At the r2SCAN level, As5BiGa9Ge2Si [Cm] shows a modulus of rigidity of 33 GPa and a Young's modulus of 85 GPa.

According to r2SCAN, WOsIr2 [Cmcm] has a modulus of rigidity of 238 GPa and a Young's modulus of 594 GPa.

At the r2SCAN level, type-I clathrate germanium shows a modulus of rigidity of 43 GPa and a Young's modulus of 106 GPa. Measurements on Ge (Fd-3m) find a shear modulus of 54.6 GPa. Measurements on Ge (diamond, Fd-3m) find a Young's modulus of 137.1 GPa (single crystal, in the (111) plane).

According to r²SCAN+rVV10, SbAsI6 [R3] has a modulus of rigidity of 9 GPa and a Young's modulus of 21 GPa.

According to r2SCAN, B6CoGa5O18 [P-1] has a modulus of rigidity of 123 GPa and a Young's modulus of 311 GPa.

At the r2SCAN level, Al3Cs6F14H4K3 [Immm] shows a modulus of rigidity of 20 GPa and a Young's modulus of 51 GPa.

According to r2SCAN, As2HoNi4 [P4_2/mnm] has a modulus of rigidity of 70 GPa and a Young's modulus of 184 GPa.

According to r2SCAN, Sc4Se4Te [I4/m] has a modulus of rigidity of 44 GPa and a Young's modulus of 108 GPa.

At the r²SCAN+rVV10 level, Hf10Ta2Be4HgSi8Te4 [C2/m] shows a modulus of rigidity of 44 GPa and a Young's modulus of 102 GPa.

At the r²SCAN+rVV10 level, Al5InSe12Zn3 [C2] shows a modulus of rigidity of 26 GPa and a Young's modulus of 65 GPa.

According to r²SCAN+rVV10, Hf15N29Sc13 [Cm] has a modulus of rigidity of 180 GPa and a Young's modulus of 433 GPa.

At the r2SCAN level, La2OSn [P2_1/c] shows a modulus of rigidity of 14 GPa and a Young's modulus of 37 GPa.

At the r2SCAN level, Mg3Mo2O9 [Pnma] shows a modulus of rigidity of 36 GPa and a Young's modulus of 88 GPa.

According to r2SCAN, α-bismuth tantalate has a modulus of rigidity of 49 GPa and a Young's modulus of 126 GPa.

At the r2SCAN level, CaOs6Ru45W4 [P-6m2] shows a modulus of rigidity of 186 GPa and a Young's modulus of 470 GPa.

At the r2SCAN level, Al2CaMgN6Si2 [Pc] shows a modulus of rigidity of 85 GPa and a Young's modulus of 219 GPa.

According to r²SCAN+rVV10, CsAl2SbTe2 [P-4m2] has a modulus of rigidity of 20 GPa and a Young's modulus of 50 GPa.

According to r2SCAN, La4Be61Si6 [P321] has a modulus of rigidity of 114 GPa and a Young's modulus of 254 GPa.

At the r2SCAN level, La2Nb3Si4 [Pnma] shows a modulus of rigidity of 75 GPa and a Young's modulus of 187 GPa.

At the r2SCAN level, AsFe2GeMn2 [Pmma] shows a modulus of rigidity of 51 GPa and a Young's modulus of 132 GPa.

According to r2SCAN, Nb6O [Pmma] has a modulus of rigidity of 52 GPa and a Young's modulus of 142 GPa.

At the r2SCAN level, KPdSn3 [I4mm] shows a modulus of rigidity of 13 GPa and a Young's modulus of 37 GPa.

At the r2SCAN level, BNi6Si2 [P-62m] shows a modulus of rigidity of 87 GPa and a Young's modulus of 232 GPa.

According to r2SCAN, AlBiO6Te [P312] has a modulus of rigidity of 77 GPa and a Young's modulus of 199 GPa.